Computed values

Formula & Space group & Case & Theory & Result \\
\hline
Ca2SiSe4 & Pnma & - & r2SCAN+rVV10 & lattice thermal conductivity in its best direction at 300 K by the Boltzmann equation in r2SCAN 3.15 W/(m K) \\
TiGe2O6 & C2/c & - & DFT-r2SCAN & lattice thermal conductivity in its best direction at 300 K by the Boltzmann equation in r2SCAN 4.86 W/(m K); rise in the lattice thermal conductivity in r2SCAN at 300 K with one isotope of each element 0.57 % \\
Cu3In2AlSe6 & C2 & - & DFT-r2SCAN & lattice thermal conductivity in its best direction at 300 K by the Boltzmann equation in r2SCAN 4.62 W/(m K) \\
Cd$_{3}$MgS$_{4}$ & I$\bar{4}$2m, No. 121 & temperature: 300 & DFT-r2SCAN & lattice thermal conductivity in its best direction at 300 K by the Boltzmann equation in r2SCAN 8.45 W/(m K); mean lattice thermal conductivity with one isotope of each element at 300 K by the Boltzmann equation in r2SCAN 8.55 W/(m K); share of the heat-carrying phonons' scattering that is by four-phonon collisions at 300 K by the Boltzmann equation in r2SCAN 20.8 %; free path beyond which half of the heat is carried at 300 K by the Boltzmann equation in r2SCAN 195.8 nm; lattice thermal conductivity along a at 300 K by the Boltzmann equation in r2SCAN 8.45 W/(m K); lattice thermal conductivity along b at 300 K by the Boltzmann equation in r2SCAN 8.45 W/(m K) \\
AgGaMg$_{2}$Te$_{4}$ & Pmn2$_{1}$, No. 31 & temperature: 300 & r2SCAN+rVV10 & lattice thermal conductivity in its best direction at 300 K by the Boltzmann equation in r2SCAN 2.17 W/(m K); mean lattice thermal conductivity with one isotope of each element at 300 K by the Boltzmann equation in r2SCAN 2.01 W/(m K); share of the heat-carrying phonons' scattering that is by four-phonon collisions at 300 K by the Boltzmann equation in r2SCAN 23.3 %; free path beyond which half of the heat is carried at 300 K by the Boltzmann equation in r2SCAN 75.9 nm; lattice thermal conductivity along a at 300 K by the Boltzmann equation in r2SCAN 1.94 W/(m K); lattice thermal conductivity along b at 300 K by the Boltzmann equation in r2SCAN 1.84 W/(m K) \\
AuSc3O6 & P-1 & - & DFT-r2SCAN & lattice thermal conductivity in its best direction at 300 K by the Boltzmann equation in r2SCAN 9.40 W/(m K) \\
Cd$_{2}$MgTe$_{4}$Zn & I$\bar{4}$, No. 82 & - & r2SCAN+rVV10 & lattice thermal conductivity in its best direction at 300 K by the Boltzmann equation in r2SCAN 4.85 W/(m K) \\
tetragonal Cu$_{2}$GaBS$_{4}$ & I$\bar{4}$ & - & DFT-r2SCAN & lattice thermal conductivity in its best direction at 300 K by the Boltzmann equation in r2SCAN 7.14 W/(m K); rise in the lattice thermal conductivity in r2SCAN at 300 K with one isotope of each element 1.15 % \\
Mg4TiN4 & Cmcm & temperature: 300 & DFT-r2SCAN & lattice thermal conductivity in its best direction at 300 K by the Boltzmann equation in r2SCAN 15.45 W/(m K); mean lattice thermal conductivity with one isotope of each element at 300 K by the Boltzmann equation in r2SCAN 13.86 W/(m K); share of the heat-carrying phonons' scattering that is by four-phonon collisions at 300 K by the Boltzmann equation in r2SCAN 3.4 %; free path beyond which half of the heat is carried at 300 K by the Boltzmann equation in r2SCAN 56.9 nm; lattice thermal conductivity along a at 300 K by the Boltzmann equation in r2SCAN 11.91 W/(m K); lattice thermal conductivity along b at 300 K by the Boltzmann equation in r2SCAN 13.52 W/(m K) \\
MgHgSi2P4 & I-4 & - & DFT-r2SCAN & lattice thermal conductivity in its best direction at 300 K by the Boltzmann equation in r2SCAN 7.40 W/(m K) \\
HfTe$_{3}$Tl$_{2}$ & P2$_{1}$/m, No. 11 & - & r2SCAN+rVV10 & lattice thermal conductivity in its best direction at 300 K by the Boltzmann equation in r2SCAN 0.84 W/(m K) \\
stannite Cu$_{2}$MgS$_{4}$Sn & - & - & DFT-r2SCAN & lattice thermal conductivity in its best direction at 300 K by the Boltzmann equation in r2SCAN 6.01 W/(m K) \\